Simulation summary

formula; space group; system; method; remark; result
(001) K3 Nd1 O8 V2 surface; #11; terminated by O (out of KVO2) over KVO (out of KVO2) and 2 O; DFT (r2SCAN); 4f levels left out; "E − E_VBM of occupied surface states 0.75 eV; isotropic part of the surface stress tensor (positive for tension) 0.7 N/m"
MgZn3S4; P-43m; Li on Zn's site; r2SCAN with HSE06 band edges; further charges may be stable; "(-1/0) level relative to the valence band maximum 0.50 eV; (-1/0) level's depth below the conduction band minimum 3.07 eV"
dysprosium sesquioxide; #206; fluorine incorporated on the oxygen sublattice (F_O); r2SCAN with HSE06 band edges; further charges may be stable; "N_unpaired (q = +1) 0.00; N_unpaired (q = 0) 1"
Ge1 O4 Sr1 Tl2; #31; -; r2SCAN+rVV10; -; "Ge–O nearest-neighbor distance 1.75 Å; Sr–O nearest-neighbor distance 2.38 Å; Tl–O nearest-neighbor distance 2.39 Å"